- Al$_{2}$O$_{3}$ glass, one Ne atom, most stable site in a single supercell, center 2.51 Å from the nearest unperturbed host atom, shortest guest–host distance d(Ne–O) = 2.60 Å: r2SCAN on r2SCAN+rVV10 geometries (remark: not checked against measurements; a learned potential made the glass) solution energy E$_{sol}$ (gas-phase reference, negative = bound) 0.29 eV
- SiH$_{3}$I* decomposition to SiH$_{2}$I* + H* on the Si termination of C49-TiSi$_{2}$(021) in the a < c < b cell setting: rev-vdW-DF2 (remark: not checked against measurements) ΔE of reaction with adsorbates at infinite separation -1.12 eV
- gas-phase reaction e + Si$_{5}$H$_{12}$ → SiH$_{3}$⁺ + Si(SiH$_{3}$)$_{3}$ + 2e: CCSD(T)//ωB97X-D3(BJ) (remark: not checked against measurements) thermochemical threshold E$_{th}$(0 K) 11.22 eV
- amorphous SiO2 with 4.1 OH per nm², etch step (*O)Si(OH)3 + H2O(g) + H2O(g) → *OH + H2O(g) + Si(OH)4(g) (H2O breaking the last Si-O back bond, with a second H2O as the proton's relay; once the site has reacted with 2 H2O), at the Si that starts bonded to O at 1.61, O at 1.61, O at 1.63 and O at 1.65 Å, whose 1.63 Å bond breaks, 1.45 nm² cell: r2SCAN+rVV10 (remark: one patch of a glass that a learned potential made; one site of one small amorphous model; the surface is metastable, as it has a lower form) transition-state imaginary frequency ν‡ (lower limit) 216 cm^-1
- molybdenum disilicide (MoSi$_{2}$) [I4/mmm], C11b structure, uniaxial tension along [001], all other stress components relaxed: r2SCAN (remark: past the first instability in r2SCAN) stiffness of the softest long-wavelength acoustic mode at a tensile strain of 10% 93.6 GPa, stiffness of the softest long-wavelength acoustic mode at a tensile strain of 15% 43.0 GPa
- Rh [Fm-3m], free-standing 1.1 nm thick (111) film, 5 atomic layers, with 8 N atoms/nm² adsorbed in an ordered layer on the top face, 300 K, current along [1-21]: r2SCAN (remark: not checked against measurements; magnetic here, unlike the bulk, perhaps spuriously; functionals differ widely on its moments; the adsorbed layer is unstable against desorbing as molecules) width-normalised ballistic conductance for a chemical potential shift of -0.2 eV 22.2 G₀/nm, width-normalised ballistic conductance for a chemical potential shift of -0.1 eV 22.2 G₀/nm, width-normalised ballistic conductance for a chemical potential shift of +0.1 eV 20.8 G₀/nm, width-normalised ballistic conductance for a chemical potential shift of +0.2 eV 20.3 G₀/nm
- (Ta, N) co-doped anatase TiO$_{2}$ (1 Ta_Ti + 1 N_O in 8 f.u.), most stable configuration found, cell and ions fully relaxed, Cm symmetry: DD-PBE0 on r2SCAN+rVV10 geometries (remark: not checked against measurements) calculated band-gap energy 2.67 eV
- missing oxygen atom in an amorphous InGaZnO$_{4}$ network quenched at 270 K/ps, S3 (168-atom structural model): HSE06 + transition-state theory with r2SCAN prefactors (remark: a learned potential made the glass; not checked against measurements; corrected for the glass's own relaxation) E$_{a}$ of defect diffusion in charge state +2, 100–400 °C 1.33 eV, log10 of the diffusion pre-exponential factor D$_{0}$ in cm²/s, charge state +2, 100 to 400 °C -1.8
- layered hexagonal AlN doped with 41.7 cat% Lu, held flat, zero stress, one Al$_{28}$Lu$_{20}$N$_{48}$ special quasirandom structure (SQS): LDA (remark: not checked against measurements) cell parameter a 3.522 angstrom, c 4.421 angstrom
- aluminum antimonide (AlSb) [F-43m], Al-site Ge ($\mathrm{Ge_{Al}}$), at the chemical-potential limit giving the lowest formation energy, Δμ(Ge) = 0 eV, Δμ(Al) = -0.48 eV (elemental references): r2SCAN+rVV10 with HSE06 band edges (remark: the defect may not keep this charge in a larger cell; not checked against measurements) formation energy E$_{f}$ of the defect with charge -2 for a Fermi level at the top of the valence band 4.93 eV
- c-boron nitride, N-site Cl ($\mathrm{Cl_{N}}$), q = +2, defect density 1×10²⁰ cm⁻³, without phonon-carrier scattering: PBEsol (partly with r2SCAN force constants) + T-matrix and Boltzmann transport (remark: the same calculation in r2SCAN missed its lab check on dopants that give free carriers; the defect's scattering is probably a little low; from a small supercell, whose images affect the defect strongly) κ$_{lat}$ at 300 K with the defect modeled as a pure force-constant perturbation 635 W/(m K)
- H⁺ elimination from AlHF⁺ in vacuum to yield AlF: ωB97M-V//ωB97X-D3(BJ) (remark: not checked against measurements) ΔE$_{diss}$(0 K) 7.05 eV
- C [Fd-3m], recoiling C atom, bonded to 4 C, 184-atom cell at 0 K, kicked about 3° off [100], 52° from pointing at a bonded neighbour, on a line that passes 0.2 Å from the C atom 3.5 Å ahead, one trajectory after a recoil of 32.6 eV: RPBE on r2SCAN geometries (remark: not checked against measurements) maximum potential energy along the trajectory relative to the perfect crystal 28.58 eV
- Co–Kr pair (neutral atoms, isolated), head-on impact, CM-frame energies, lowest electronic state obtained: scalar-relativistic Hartree-Fock (remark: not checked against measurements) internuclear separation at closest approach for E = 1000 eV 0.578 angstrom, internuclear separation at closest approach for E = 3000 eV 0.4001 angstrom
- F⁻ production by DEA to gas-phase CrOF$_{3}$ with CrOF$_{2}$ as the neutral fragment: CCSD(T)//ωB97X-D3(BJ) (remark: not checked against measurements; some of this molecule's thresholds have a large triples correction) thermochemical threshold E$_{th}$(0 K) 0.32 eV
- bare TiN(100), MoCl5 adsorbed on a full inhibitor layer of benzenethiol (bound by PhSH → C6H5S* + ½ H2; 2.8 per nm²), 1.78 nm² cell: r2SCAN+rVV10 d$_{min}$(Cl_molecule–Ti_surface) 2.42 angstrom
- Si-doped m-Hf$_{0.5}$Zr$_{0.5}$O$_{2}$ (space group P21/c), 6.25 cat.% Si, with uncompensated O vacancies at 3.12% of O sites, zero stress, one Hf$_{15}$Zr$_{15}$Si$_{2}$O$_{62}$ special quasirandom structure (SQS): r2SCAN+rVV10 Q$_{Bader}$(Si), mean 2.21 e, Q$_{Bader}$(Hf), mean 2.71 e, Q$_{Bader}$(Zr), mean 2.64 e, Q$_{Bader}$(O), mean -1.37 e
- wurtzite BeO [P63mc], vacancy of Be next to interstitial H, in its lowest form at each charge: HSE06 (remark: not checked against measurements) (0/−1) defect level above the top of the valence band 1.57 eV, d(E$_{T}$ − E$_{V}$)/dp, 0/-1 level 2 meV/GPa, pressure coefficient of the energy separation from the (0/-1) level up to the CBM 48 meV/GPa
- amorphous HfO2, one Kr atom: r2SCAN on r2SCAN+rVV10 geometries (remark: not checked against measurements; a learned potential made the glass; in some cells the gas only turns or shifts at the saddle, or the barrier is only a lower bound for its path, or a lower path may be missing, or one of the path's saddles is unconfirmed, so the barrier may be too low) overall permeation barrier along the optimal minimum-energy path (MEP) through the glass, referenced to the isolated gas species (5-cell median) 6.86 eV, 5-cell median of the bottleneck energy on the easiest diffusion path through the glass, relative to the most stable site 4.06 eV
- bare Pt(111), one impact of a neutral 6.8 eV Xe atom, incident at 30° from the normal, on a line that passes 1.75 Å from Pt at the top and 1.50 Å from Pt at the top, slab at 0 K, depths below the host's highest atom, negative above it: r2SCAN molecular dynamics (remark: one trajectory, not a mean) projectile d$_{NN}$ (t = 1.3 fs) 4.46 angstrom, projectile d$_{NN}$ (t = 24 fs) 3.81 angstrom, projectile d$_{NN}$ (t = 44.4 fs) 3.24 angstrom, projectile d$_{NN}$ (t = 64.9 fs) 2.71 angstrom, projectile d$_{NN}$ (t = 86.4 fs) 2.29 angstrom, projectile d$_{NN}$ (t = 96.3 fs) 2.23 angstrom
- CH$_{2}$CO* → CH$_{2}$C* + O* on Ru(0001): r2SCAN+rVV10//rev-vdW-DF2 (remark: the same calculation in rev-vdW-DF2 missed its lab check) energy barrier for the surface reaction from the adsorbed initial state 1.10 eV, saddle-point energy with respect to the gaseous reactant -1.25 eV
- amorphous phase of Mo$_{80}$Al$_{20}$, melt-quenched, static structure: LDA + Kubo-Greenwood on PBEsol geometries (remark: the same calculation in r2SCAN missed its lab check on glasses; one sample is partly crystalline; not fully relaxed; a learned potential made the glass) ρ$_{0}$ 121 uOhm cm
- monoclinic ZrO2 [P21/c], N on O's site next to interstitial H, charge -1, spin 1/2, on the O site with 3 Zr at a mean 2.09 Å, about C1 symmetry, nucleus: N with 1 H at 1.03 Å and 3 Zr at 2.11 to 2.20 Å, part of the defect, 2.17 Å from the atom with the most spin: r2SCAN on HSE06 geometries (remark: this charge is never the stable one; in a test radical the isotropic part was over 25% off the all-electron value) isotropic ¹⁴N hfcc -0.27 MHz, b(¹⁴N) in A∥ = a + 2b -0.10 MHz
- Si$_{44}$N$_{62}$H$_{26}$ supercell representing amorphous SiN:H with 20 at% H, reaction Si-N + CH3OH → Si-OCH3 + H-N of one molecule with one Si-N bond, attack at Si bearing 1 H and 3 N, one 1.74 Å bond chosen as representative, leaving N attached to 3 Si with its other bonds 111° and 126° from it: r2SCAN+rVV10 (remark: the glass is a bond-switching model) change in zero-point energy on forming the prereaction complex from the gas-phase molecule and the empty glass 0.15 eV
- antipolar orthorhombic (Pbca) ZrO2 with Al on 12.5% of the cation sites and Nb on 12.5% of the cation sites, stress-free, one quasi-random Zr24Al4Nb4O64 cell: LDA (remark: not checked against measurements) energy difference from the polar Pca2_1 phase, E − E(Pca2_1) 15.3 meV per formula unit
- tetragonal (P42/nmc) Hf0.5Zr0.5O2 with Sr on 3.12% of the cation sites and compensating vacancies on 1.56% of the O sites, clamped to the polar phase's (111) plane at -1% biaxial strain, in its own lowest orientation, one quasi-random Zr16Hf15SrO63 cell: r2SCAN+rVV10 (remark: the tetragonal cell is distorted, and is tetragonal only on average) Q$_{Bader}$(Sr), mean 1.59 e, Q$_{Bader}$(Hf), mean 2.73 e, Q$_{Bader}$(Zr), mean 2.69 e, Q$_{Bader}$(O), mean -1.36 e
- second transition state in the aqueous cleavage of the Sn-O bond of Sn(OH)3-OGa(OH)2(H2O) (a cluster model of an oxide of In, Ga, Zn or Sn, such as IGZO or ITO) by F⁻, 3 further explicit waters, etchant at 1 mol/L, a path on which the metal first binds the new group; at this point: Sn-O breaks: B3LYP-D4/C-PCM length of the Sn–O bond to the leaving group 3.074 angstrom, magnitude of the imaginary frequency ν‡ 89 cm^-1
- gaseous Ta(NEt)Cl2, name: dichloro(ethylimido)tantalum: ωB97M-V//ωB97X-D3(BJ) (remark: not checked against measurements) first adiabatic ionization energy 7.81 eV
- atomic H adsorbed on GaN(10-10), with one F on each top Ga and one H on each top N, coverage of 1.01 nm⁻²: rev-vdW-DF2//r2SCAN+rVV10 (remark: not checked against measurements; a self-trapped state could be lower; the gap nearly closes, so it's sensitive to the cell and method) E$_{ads}$ (negative for stable adsorption) -0.91 eV, adsorption energy relative to ½ H$_{2}$ 1.52 eV
- the reaction Ti(C2H5)Cl3* + H* → TiCl3* + C2H6* on Al-terminated Al3Ti(110): harmonic transition-state theory on RPBE//rev-vdW-DF2 200 °C forward rate constant per site at unit coverages, log10(k/s⁻¹) 7.3, 300 °C forward rate constant per site at unit coverages, log10(k/s⁻¹) 8.4, 400 °C forward rate constant per site at unit coverages, log10(k/s⁻¹) 9.2, log₁₀(k_−1/s⁻¹), reverse step, per site with θ = 1 for each reacting adsorbate, T = 300 °C -0.5
- gas-phase reaction AgCl(N2) → AgCl + N2: a collision-limit estimate on ωB97M(2)//PBE0-D3(BJ) (remark: not checked against measurements) log10 of the upper limit to the high-pressure-limit rate constant (s⁻¹) at 200 °C 10.9, log10 of the upper limit to the high-pressure-limit rate constant (s⁻¹) at 300 °C 11.9, log10 of the upper limit to the high-pressure-limit rate constant (s⁻¹) at 400 °C 12.6
- gaseous RhCp(OH2)⁻, quartet, in loosely held pieces, anion of: aqua(cyclopentadienyl)rhodium: r2SCAN-D4//ωB97X-D3(BJ) doublet-state electronic energy with respect to the quartet state 0.11 eV